Computed values

Compound, Space group, System, Functional, V/N [Å3/atom]
Bi2CuSn, C2/m, at 0.5 GPa, PBEsol, 24.8
In3AlN4, Pm, -1.5% uniaxial strain along [010], PBE, 14.4
AuCu2Pt, F-43m, -, SevenNet-l3i5 (machine-learned potential), 14.8
In2CS, R3m, -, PET-OMat-S (machine-learned potential), 21.5